First-principles data

When Ag9Li (P4/mmm, No. 123) (in the Ag9Cu lattice) is calculated with PBEsol, the calculated VBM–CBM gap is 0.00 eV.

When Mg4TeO7 (R3, No. 146) is calculated with PBEsol, the calculated VBM–CBM gap is 2.18 eV.

When Ta2Pd3Ru3Si4 (I4/mmm, No. 139) is calculated with HISS, the calculated VBM–CBM gap is 0.00 eV.

When Zr8FeNi3 (P422) is calculated with HSE06, the calculated VBM–CBM gap is 0.00 eV.